{"formula": "PdNi2Sn", "sg": "P4/mmm", "case": "Cd-for-Pd substitution (Cd_Pd), 1 out of 8", "xc": "DFT (r2SCAN)", "length of lattice vector a [Å]": 3.890, "c lattice constant [Å]": 3.675, "avg. dopant–NN distance (12 neighbors) [Å]": 2.730, "volumetric strain based on volume per atom [%]": 1.084}
{"formula": "SrCaCu2As2(11-20) slab", "sg": "P-3m1", "case": "6.3 Å thin film", "xc": "hybrid DFT (HSE06)", "surface energy γ [J/m²]": 1.0}
{"formula": "ZrAg2Si2", "sg": "Fmmm", "xc": "DFT (r2SCAN)", "length of lattice vector a [Å]": 5.529, "unit cell dimension b [Å]": 5.516, "c lattice constant [Å]": 11.15, "ρ [g/cm³]": 7.095, "mean NN distance [Å]": 2.519, "mean separation ⟨d⟩ between silver and its 8 closest neighbors [Å]": 2.664}
{"formula": "BaAu3Si", "sg": "C2/m", "case": "neutral Si antisite on the Au site (Si_Au) (8-fold site), 30-atom cell, μ_i = μ_i(pure element)", "xc": "DFT (r2SCAN)", "formation enthalpy [eV]": 1.3}
{"formula": "Hf4ZrSe6Te4", "sg": "P3m1", "case": "neutral Te-site vacancy (V_Te) (site 3 of 4), 45-atom cell, μ_i = μ_i(pure element)", "xc": "r2SCAN+D3(BJ)-ATM", "remark": "doubtful: it includes the strain energy of another functional's geometry", "formation enthalpy [eV]": 2.6}
{"formula": "TaNb8", "sg": "I4/mmm", "case": "neutral Nb-site vacancy (V_Nb) (next to 8 Nb), 27-atom supercell", "xc": "mBEEF", "density of electronic states g(E) within roughly 0.4 eV on either side of the Fermi level [states/eV per atom]": 1.314}
{"formula": "ZrTiTe4", "sg": "P2/m", "case": "Fe-for-Ti substitution (Fe_Ti), 1 out of 4", "xc": "HISS", "remark": "doubtful: the k-mesh, or the interpolation on it, may be too coarse", "total spin magnetic moment of the cell [μB]": 3.25, "largest local magnetic moment (spin contribution) [μB]": 3.474}
{"formula": "CoPtCu2", "sg": "P4mm", "xc": "hybrid DFT (HSE06)", "net spin moment [μ_B/atom]": 0.6}
{"formula": "TiTaSb", "sg": "I4/mmm", "xc": "PET-MAD-S 1.6 (machine-learned potential)", "volume per atom [Å³ per atom]": 19}
{"formula": "PdNi3Ga3Al", "sg": "R3", "case": "neutral Pd antisite on the Al site (Pd_Al), 32-atom supercell", "xc": "DFT (r2SCAN)", "mean outward NN displacement Δr around the defect [Å]": 0.032, "maximum host-atom displacement Δr_max [Å]": 0.196}
{"formula": "Ti6Ta2Mo(11-20) slab", "sg": "P-3", "case": "11.8 Å thin film", "xc": "DFT (r2SCAN)", "theoretical bandgap energy [eV]": 0.0}
{"formula": "Zr8Zn2CdInC4", "sg": "Imm2", "xc": "DFT (r2SCAN)", "density of electronic states g(E) within roughly 0.4 eV on either side of the Fermi level [states/eV per atom]": 0.591}
{"formula": "MoPtNi4", "sg": "F-43m", "case": "Cu-for-Ni substitution (Cu_Ni), 1 out of 16", "xc": "DFT (PBEsol)", "ΔE_sub [eV]": 0.4}
{"formula": "TaW4Mo3", "sg": "Pmmm", "case": "neutral Mo antisite on the Ta site (Mo_Ta), 32-atom supercell", "xc": "hybrid DFT (HSE06)", "density of electronic states g(E) within roughly 0.4 eV on either side of the Fermi level [states/eV per atom]": 0.341}
{"formula": "CuRhF6", "sg": "P-31c", "case": "neutral Cu-site vacancy (V_Cu), 48-atom supercell", "xc": "DFT (r2SCAN)", "total spin magnetic moment of the cell [μB]": 13, "largest local magnetic moment (spin contribution) [μB]": 0.954}
{"formula": "Ca2Ir4ZnGa3", "sg": "P-4m2", "case": "neutral Zn antisite on the Ca site (Zn_Ca), 30-atom cell, μ_i = μ_i(pure element)", "xc": "DFT (r2SCAN)", "remark": "doubtful: it includes the strain energy of another functional's geometry", "formation enthalpy [eV]": 2.8}
{"formula": "Ga5AlSb6", "sg": "Pmm2", "xc": "optB88-vdW", "theoretical E_gap (HOMO-LUMO) [eV]": 0.057}
{"formula": "D024 TiPd3", "case": "Nb-for-Ti substitution (Nb_Ti) (site 1 of 2), 1 out of 12", "xc": "HISS", "density of electronic states g(E) within roughly 0.4 eV on either side of the Fermi level [states/eV per atom]": 0.283}
{"formula": "Ti2Ta4Nb(010) slab", "sg": "P-1", "case": "12.2 Å thin film", "xc": "DFT (r2SCAN)", "mean NN distance [Å]": 2.725, "geometric slab thickness excluding atomic radii [Å]": 10.90, "minimum nearest-neighbour distance [Å]": 2.622}
{"formula": "CoPtNi2(100) slab", "sg": "I4/mmm", "case": "7.2 Å thin film", "xc": "optB88-vdW", "net spin moment [μ_B/atom]": 0.9}
{"formula": "Mg5ZnO6", "sg": "P-3m1", "case": "neutral O-site vacancy (V_O) (site 1 of 3), 48-atom supercell", "xc": "r2SCAN+D4", "theoretical widest gap in the density of states around E_F [eV]": 1.677, "theoretical E_gap (HOMO-LUMO) [eV]": 1.584}
{"formula": "PtPdNi2", "case": "(11-20)-oriented slab, approx. thickness 8 Å, Zn instead of the outermost Pd", "xc": "optB88-vdW", "net spin moment [μ_B/atom]": 0.4}
{"formula": "Rb3O4F(100) slab", "sg": "I4/mmm", "case": "10.1 Å thin film", "xc": "hybrid DFT (HSE06)", "E_vac − E_F [eV]": 4.1}
{"formula": "W4Ni3", "sg": "Cm", "xc": "r2SCAN+rVV10", "density of electronic states g(E) within roughly 0.2 eV on either side of the Fermi level [states/eV per atom]": 0.861}
{"formula": "AgBi2Se3Cl(010) slab", "sg": "P21/m", "case": "8.2 Å thin film", "xc": "DFT (PBEsol)", "VBM depth below vacuum [eV]": 5.1}
{"formula": "CsPS3", "sg": "Immm", "xc": "hybrid DFT (HSE06)", "isotropic shear modulus μ (Hill approximation) [GPa]": 3.62, "VRH Young's modulus [GPa]": 9.35, "VRH Poisson's ratio": 0.291, "speed of sound (longitudinal, polycrystalline) [km/s]": 2.168, "S-wave velocity of the polycrystalline material [km/s]": 1.177, "Debye temperature from elastic constants [K]": 121.8}
{"formula": "ScZnCrO4", "sg": "Imma", "case": "neutral Zn antisite on the Cr site (Zn_Cr), 28-atom supercell", "xc": "hybrid DFT (HSE06)", "remark": "doubtful", "theoretical widest gap in the density of states around E_F [eV]": 1.357}
{"formula": "ScInS3", "case": "neutral S-site vacancy (V_S) (next to 1 In and 2 Sc) in a sheet, 20-atom supercell", "xc": "DFT (r2SCAN)", "remark": "doubtful", "electron affinity χ [eV]": 4.5}
{"formula": "RuIr2Co", "sg": "I-4m2", "case": "Ag-for-Ir substitution (Ag_Ir) (site 1 of 2), 1 out of 16", "xc": "DFT (r2SCAN)", "density of electronic states g(E) within roughly 0.4 eV on either side of the Fermi level [states/eV per atom]": 0.984, "DOS spin polarization near E_F [%]": -3.43, "total spin magnetic moment of the cell [μB]": 19.79}
{"formula": "La8RuIrPt2", "sg": "P2/m", "case": "neutral Ru self-interstitial (Ru_i), 24-atom supercell", "xc": "DFT (r2SCAN)", "maximum host-atom displacement Δr_max [Å]": 0.336}
{"formula": "Mg2FeRh4Ge", "sg": "P4/mmm", "case": "neutral Ge antisite on the Fe site (Ge_Fe), 32-atom supercell", "xc": "DFT (r2SCAN)", "mean outward NN displacement Δr around the defect [Å]": -0.025, "maximum host-atom displacement Δr_max [Å]": 0.028}
{"formula": "Rb2NaHoF6", "sg": "Fm-3m", "case": "Rb-site K, site fraction 1/6", "xc": "hybrid DFT (HSE06)", "remark": "doubtful", "theoretical widest gap in the density of states around E_F [eV]": 7.321, "theoretical E_gap (HOMO-LUMO) [eV]": 7.321}